an O vacancy with added S near the interface of amorphous HfO2 on amorphous In2O3, 1.0 Å into the amorphous HfO2 from interface 1
functional: HISS
remark: one site in one model; a lower structure may be missing; includes a wider rearrangement of the stack; its depth differs with its charge; not checked against measurements
energy of the passivation reaction exchanging atoms with orthorhombic S₈ (negative if exothermic), Fermi energy at mid-gap of amorphous In₂O₃: -1.29 eV
ΔE for passivation by H₂S with H₂ released, negative if exothermic, E_F at mid-gap of a-In₂O₃: -0.80 eV